beta-brass (CuZn) (space group Pm-3m)
functional: r2SCAN
transition temperature T_c calculated with μ* set to 0.10: 0.00 K
transition temperature T_c calculated with μ* set to 0.16: 0.00 K

ScRhIrSi2 (space group I-4m2)
functional: PBEsol + spin-orbit coupling
transition temperature T_c calculated with μ* set to 0.10: 0.19 K
transition temperature T_c calculated with μ* set to 0.16: 0.00 K

YCuSb2 (space group P4/nmm)
functional: PBEsol + spin-orbit coupling
transition temperature T_c calculated with μ* set to 0.10: 0.12 K
transition temperature T_c calculated with μ* set to 0.16: 0.00 K

MgZr3N (space group Pm-3m)
functional: r2SCAN
transition temperature T_c calculated with μ* set to 0.10: 0.57 K
transition temperature T_c calculated with μ* set to 0.16: 0.00 K

Zr2NiP2 (space group P63/mmc)
functional: r2SCAN
transition temperature T_c calculated with μ* set to 0.10: 0.00 K
transition temperature T_c calculated with μ* set to 0.16: 0.00 K

TiAl3-type HfGa3
functional: PBEsol + spin-orbit coupling
transition temperature T_c calculated with μ* set to 0.10: 0.00 K
transition temperature T_c calculated with μ* set to 0.16: 0.00 K

Y2ScRuGa3Ge2 (space group Amm2)
functional: r2SCAN
transition temperature T_c calculated with μ* set to 0.10: 0.00 K
transition temperature T_c calculated with μ* set to 0.16: 0.00 K

InBi (space group P4/nmm)
functional: PBEsol + spin-orbit coupling
transition temperature T_c calculated with μ* set to 0.10: 0.00 K
transition temperature T_c calculated with μ* set to 0.16: 0.00 K

SrYPt2As2 (space group P63/mmc)
functional: PBEsol + spin-orbit coupling
transition temperature T_c calculated with μ* set to 0.10: 1.0 K
transition temperature T_c calculated with μ* set to 0.16: 0.27 K

Pt5TlSi (space group P4/mmm)
functional: PBEsol + spin-orbit coupling
transition temperature T_c calculated with μ* set to 0.10: 0.28 K
transition temperature T_c calculated with μ* set to 0.16: 0.00 K

ThP (space group Fm-3m)
functional: PBEsol + spin-orbit coupling
transition temperature T_c calculated with μ* set to 0.10: 0.13 K
transition temperature T_c calculated with μ* set to 0.16: 0.00 K

La6Pd13Zn4 (space group Im-3m)
functional: r2SCAN
transition temperature T_c calculated with μ* set to 0.10: 0.00 K
transition temperature T_c calculated with μ* set to 0.16: 0.00 K